Calculations on LiYZnO3 (space group P3m1) with hybrid DFT (HSE06) yield an average volume per atom of 12.8 Å3/atom.